Simulation summary

| compound | symmetry | system | experiment | method | remark | result |
|---|---|---|---|---|---|---|
| In4Al4P4Sb3As | R3m | +1% biaxial strain in the (0001) plane, other dimensions held | - | PBE | without LO-TO splitting | highest zone-center phonon frequency 399 cm⁻¹ |
| rock-salt rubidium chloride | Fm-3m, No. 225 | - | band gap = 8.3 eV | HSE06 | - | computed band gap 6.2 eV |